Simulation summary

Ir3Co8Ni3 (P3m1); PET-OMat-S (machine-learned potential); bulk elastic modulus 202 GPa
SnC (P63mc), neutral C vacancy (site 1 of 2), 32-atom cell; DFT-PBEsol; average outward movement of the atoms coordinating the defect site -0.065 angstrom; largest atomic shift in the host crystal 0.109 angstrom
ordered ScGa0.5Al0.5O3 (R3); DFT-PBEsol; average electron effective mass 0.70 m₀
TiCrC2(11-20) (R-3m), d_slab = 4.4 Å; RPBE (remark: doubtful); work function Φ 3.92 eV
TiO2(010) (Pnma), d_slab = 5.7 Å; DFT-PBE; conduction band minimum below the vacuum level 4.36 eV; vs observed: TiO2 (phase not stated): electron affinity 4 eV
WMo2 (C2/m); DFT-PBEsol; minimum atomic pair distance r_min 2.715 angstrom
Zn3O2S(100) (Imm2), d_slab = 6.9 Å; PBE+D3(BJ); calculated band gap Eg 1.85 eV
MgCuAl2, (001) film, about 14 Å thick, with Ge for the outermost Al; DFT-PBEsol; avg. NN distance rNN 2.508 angstrom; thickness t measured between outermost atomic centres 13.25 angstrom; distance from a substituted site to the nearest host atom in the film 2.409 angstrom